First-principles data

Compound & Symmetry & Case & Method & Calculated band gap [eV] \\
\hline
HfZr$_{2}$TiO$_{8}$ & I$\bar{4}$2m & ε_[001] = +1.6%, uniaxial & GW (G0W0@PBE) & 5.3 \\